Simulation summary

* H2 adsorbed on Al/Ir-terminated IrAl(110) precovered with 8.8 CH3 per nm², 1.02 nm² cell: rev-vdW-DF2 d_H–H of the adsorbed species 0.75 Å